GaP [F-43m], coherent twin boundary on (111), a rotation twin, with 2×10²⁰ free electrons per cm³ by DFT-r2SCAN (remark: not checked against measurements) → fault energy 20.0 mJ/m²